Computed values

* α-SnO (space group P4/nmm, no. 129), substitutional potassium on the tin site next to substitutional yttrium on the tin site (K_Sn–Y_Sn), charge 0, atom: K with 4 O at 2.61 to 2.66 Å, part of the defect: PBEsol ΔSCF on r2SCAN geometries (remark: such values missed their lab check, which had only other elements) K 2p binding energy minus that of potassium substituting for tin in charge state -1 0.21 eV